Computed values

At the r2SCAN+D3(BJ) level, ZrPtS₂Se₂ [Pm] (remark: doubtful: the cell and its end members may not have kept one structure) shows an E_mix (ref. PtSSe and ZrSSe, both P3m1) of 79.07 meV/atom.